The Mössbauer signal from 119Sn nuclei in ZnSnO₃ (zinc tin oxide) (space group Pnma, no. 62) was studied in r2SCAN, where its Sn isomer shift δ (vs. CaSnO₃ or SnO₂) equals 0.11 mm/s, its nuclear quadrupole splitting of Sn equals -0.75 mm/s, its principal EFG component V_zz at the Sn site equals 8.72 ×10²¹ V/m² and its asymmetry parameter of the electric field gradient at Sn equals 0.47.
The Mössbauer signal from 119Sn nuclei in Li₅Fe₃Sn₂O₁₀ (lithium iron tin oxide) (space group P1̄, no. 2) was studied in r2SCAN, where its Sn isomer shift δ (vs. CaSnO₃ or SnO₂) equals 0.24 mm/s, its nuclear quadrupole splitting of Sn equals -0.36 mm/s, its principal EFG component V_zz at the Sn site equals 4.29 ×10²¹ V/m² and its asymmetry parameter of the electric field gradient at Sn equals 0.25.
Within r2SCAN, the Mössbauer signal from 119Sn nuclei in Pd₈SnAs₂ (palladium tin arsenide) (space group C2/m, no. 12) is found to have a Sn isomer shift δ (vs. CaSnO₃ or SnO₂) of 1.54 mm/s, a nuclear quadrupole splitting of Sn of 0.93 mm/s, a principal EFG component V_zz at the Sn site of -10.8 ×10²¹ V/m² and an asymmetry parameter of the electric field gradient at Sn of 0.50.
The Mössbauer signal from 119Sn nuclei in Li₂ZrSnSe₄ (lithium zirconium tin selenide) (space group P2/m, no. 10) was studied in r2SCAN, where its Sn isomer shift δ (vs. CaSnO₃ or SnO₂) equals 3.67 mm/s, its nuclear quadrupole splitting of Sn equals -0.18 mm/s, its principal EFG component V_zz at the Sn site equals 2.21 ×10²¹ V/m² and its asymmetry parameter of the electric field gradient at Sn equals 0.10.
Within r2SCAN, the Mössbauer signal from 119Sn nuclei in TiSnSb (titanium tin antimonide) (space group Fddd, no. 70) is found to have a Sn isomer shift δ (vs. CaSnO₃ or SnO₂) of 2.28 mm/s, a nuclear quadrupole splitting of Sn of 2.56 mm/s, a principal EFG component V_zz at the Sn site of -30.2 ×10²¹ V/m² and an asymmetry parameter of the electric field gradient at Sn of 0.38.
Within r2SCAN+rVV10, the 119Sn Mössbauer spectrum of BaIn2SnBi2 (space group Pmc21) is found to have a Sn isomer shift δ (vs. CaSnO₃ or SnO₂) of 2.68 mm/s, a nuclear quadrupole splitting of Sn of 0.79 mm/s, a principal EFG component V_zz at the Sn site of -9.27 ×10²¹ V/m² and an asymmetry parameter of the electric field gradient at Sn of 0.45.
Within r2SCAN, the Mössbauer signal from 119Sn nuclei in Ta-Sn compound Ta₃Sn (space group P4/mmm, no. 123) is found to have a Sn isomer shift δ (vs. CaSnO₃ or SnO₂) of 1.28 mm/s, a nuclear quadrupole splitting of Sn of 0.01 mm/s, a principal EFG component V_zz at the Sn site of -0.165 ×10²¹ V/m² and an asymmetry parameter of the electric field gradient at Sn of 0.00.
Within r2SCAN+rVV10, the Mössbauer signal from 119Sn nuclei in NiZrSnSe₃ (nickel zirconium tin selenide) (space group Cmcm, no. 63) is found to have a Sn isomer shift δ (vs. CaSnO₃ or SnO₂) of 3.38 mm/s, a nuclear quadrupole splitting of Sn of 1.76 mm/s, a principal EFG component V_zz at the Sn site of 18.5 ×10²¹ V/m² and an asymmetry parameter of the electric field gradient at Sn of 0.98.
Within r2SCAN, the Mössbauer signal from 119Sn nuclei in YV₆Sn₂Ge₄ (yttrium vanadium tin germanide) (space group P6/mmm, no. 191) is found to have a Sn isomer shift δ (vs. CaSnO₃ or SnO₂) of 1.90 mm/s, a nuclear quadrupole splitting of Sn of 2.02 mm/s, a principal EFG component V_zz at the Sn site of -24.4 ×10²¹ V/m² and an asymmetry parameter of the electric field gradient at Sn of 0.00.
The Mössbauer signal from 119Sn nuclei in SnSrB₂S₆ (space group R3̄, no. 148) was studied in r2SCAN, where its Sn isomer shift δ (vs. CaSnO₃ or SnO₂) equals 1.28 mm/s, its nuclear quadrupole splitting of Sn equals -0.01 mm/s, its principal EFG component V_zz at the Sn site equals 0.074 ×10²¹ V/m² and its asymmetry parameter of the electric field gradient at Sn equals 0.00.
The Mössbauer signal from 119Sn nuclei in PbSn₂I₆ (lead tin iodide) (space group R3̄m, no. 166) was studied in r2SCAN+rVV10, where its Sn isomer shift δ (vs. CaSnO₃ or SnO₂) equals 4.06 mm/s, its nuclear quadrupole splitting of Sn equals -0.07 mm/s, its principal EFG component V_zz at the Sn site equals 0.84 ×10²¹ V/m² and its asymmetry parameter of the electric field gradient at Sn equals 0.00.
The Mössbauer signal from 119Sn nuclei in CsPuSnI₆ (cesium plutonium tin iodide) (space group P312, no. 149) was studied in r2SCAN, where its Sn isomer shift δ (vs. CaSnO₃ or SnO₂) equals 4.04 mm/s, its nuclear quadrupole splitting of Sn equals 0.07 mm/s, its principal EFG component V_zz at the Sn site equals -0.86 ×10²¹ V/m² and its asymmetry parameter of the electric field gradient at Sn equals 0.35.
Within r2SCAN, the Mössbauer signal from 119Sn nuclei in Ba₃Sn₂Ge₂ (barium tin germanide) (space group Immm, no. 71) is found to have a Sn isomer shift δ (vs. CaSnO₃ or SnO₂) of 2.07 mm/s, a nuclear quadrupole splitting of Sn of 1.70 mm/s, a principal EFG component V_zz at the Sn site of -19.9 ×10²¹ V/m² and an asymmetry parameter of the electric field gradient at Sn of 0.43.
The Mössbauer signal from 119Sn nuclei in Sr₅SnGe₂ (strontium tin germanide) (space group I4/mcm, no. 140) was studied in r2SCAN, where its Sn isomer shift δ (vs. CaSnO₃ or SnO₂) equals 1.84 mm/s, its nuclear quadrupole splitting of Sn equals 0.11 mm/s, its principal EFG component V_zz at the Sn site equals -1.38 ×10²¹ V/m² and its asymmetry parameter of the electric field gradient at Sn equals 0.00.
The Mössbauer signal from 119Sn nuclei in Sr-Fe-Sn compound SrFe₂Sn₂ (space group Pmmn, no. 59) was studied in r2SCAN, where its Sn isomer shift δ (vs. CaSnO₃ or SnO₂) equals 1.85 mm/s, its nuclear quadrupole splitting of Sn equals -1.29 mm/s, its principal EFG component V_zz at the Sn site equals 15.6 ×10²¹ V/m² and its asymmetry parameter of the electric field gradient at Sn equals 0.04.
Within r2SCAN, the 119Sn Mössbauer spectrum of PtAu2Sn6 (space group P-31m) is found to have a Sn isomer shift δ (vs. CaSnO₃ or SnO₂) of 2.30 mm/s, a nuclear quadrupole splitting of Sn of 0.92 mm/s, a principal EFG component V_zz at the Sn site of -10.8 ×10²¹ V/m² and an asymmetry parameter of the electric field gradient at Sn of 0.46.
The Mössbauer signal from 119Sn nuclei in CsLiSnBr₆ (cesium lithium tin bromide) (space group P312, no. 149) was studied in r2SCAN+rVV10, where its Sn isomer shift δ (vs. CaSnO₃ or SnO₂) equals 1.04 mm/s, its nuclear quadrupole splitting of Sn equals 0.03 mm/s, its principal EFG component V_zz at the Sn site equals -0.41 ×10²¹ V/m² and its asymmetry parameter of the electric field gradient at Sn equals 0.00.
Within r2SCAN, the Mössbauer signal from 119Sn nuclei in Sr-Au-Sn compound SrAu₂Sn (space group Pnma, no. 62) is found to have a Sn isomer shift δ (vs. CaSnO₃ or SnO₂) of 1.90 mm/s, a nuclear quadrupole splitting of Sn of -0.62 mm/s, a principal EFG component V_zz at the Sn site of 7.04 ×10²¹ V/m² and an asymmetry parameter of the electric field gradient at Sn of 0.66.
The Mössbauer signal from 119Sn nuclei in Bi₄SnS₇ (bismuth tin sulfide) (space group P2₁/m, no. 11) was studied in r2SCAN+rVV10, where its Sn isomer shift δ (vs. CaSnO₃ or SnO₂) equals 3.71 mm/s, its nuclear quadrupole splitting of Sn equals 0.68 mm/s, its principal EFG component V_zz at the Sn site equals -8.00 ×10²¹ V/m² and its asymmetry parameter of the electric field gradient at Sn equals 0.35.
The 119Sn Mössbauer spectrum of CeCuSn (space group P63mc) was studied in r2SCAN, where its Sn isomer shift δ (vs. CaSnO₃ or SnO₂) equals 1.79 mm/s, its nuclear quadrupole splitting of Sn equals -0.41 mm/s, its principal EFG component V_zz at the Sn site equals 4.91 ×10²¹ V/m² and its asymmetry parameter of the electric field gradient at Sn equals 0.02.
Within r2SCAN, the Mössbauer signal from 119Sn nuclei in Mg-In-Sn compound Mg₂In₂Sn (space group C2/c, no. 15) is found to have a Sn isomer shift δ (vs. CaSnO₃ or SnO₂) of 2.34 mm/s, a nuclear quadrupole splitting of Sn of -0.80 mm/s, a principal EFG component V_zz at the Sn site of 9.70 ×10²¹ V/m² and an asymmetry parameter of the electric field gradient at Sn of 0.05.
Within r2SCAN, the Mössbauer signal from 119Sn nuclei in Pt-In-Sn compound Pt₉InSn₂ (space group P4/mmm, no. 123) is found to have a Sn isomer shift δ (vs. CaSnO₃ or SnO₂) of 1.43 mm/s, a nuclear quadrupole splitting of Sn of 0.01 mm/s, a principal EFG component V_zz at the Sn site of -0.139 ×10²¹ V/m² and an asymmetry parameter of the electric field gradient at Sn of 0.00.
The Mössbauer signal from 119Sn nuclei in InSnO₂ (indium tin oxide) (space group R3̄m, no. 166) was studied in r2SCAN, where its Sn isomer shift δ (vs. CaSnO₃ or SnO₂) equals 2.80 mm/s, its nuclear quadrupole splitting of Sn equals -0.84 mm/s, its principal EFG component V_zz at the Sn site equals 10.1 ×10²¹ V/m² and its asymmetry parameter of the electric field gradient at Sn equals 0.00.
Within r2SCAN, the Mössbauer signal from 119Sn nuclei in La-Zn-Sn compound La₅Zn₄Sn (space group P4/mmm, no. 123) is found to have a Sn isomer shift δ (vs. CaSnO₃ or SnO₂) of 2.14 mm/s, a nuclear quadrupole splitting of Sn of 1.19 mm/s, a principal EFG component V_zz at the Sn site of -14.4 ×10²¹ V/m² and an asymmetry parameter of the electric field gradient at Sn of 0.00.